First-principles data

compound; system; theory; remark; result
hydroxylated monoclinic ZrO2(-111), with 4.5 bridging OH per nm²; O atom (bonded to S, and to Zr of the surface) of intact adsorbed MeSO3H, coverage 0.75 per nm²; r²SCAN+rVV10; "at best metastable, as a reacted form is lower; a bond of the surface opens"; "O-S bond distance 1.48 Å; adsorbate–surface O–Zr bond length 2.27 Å; height above the topmost non-hydrogen atom of the adsorbate-free surface 1.0 Å"
amorphous HfO2 with 6.7 OH per nm²; O atom (bonded to S, and to Hf of the surface) of intact adsorbed SO2, coverage 0.84 per nm²; r²SCAN+rVV10; one small patch, and a learned potential made the glass; "O-S bond distance 1.53 Å; adsorbate–surface O–Hf bond length 2.20 Å; height above the topmost non-hydrogen atom of the adsorbate-free surface -1.1 Å"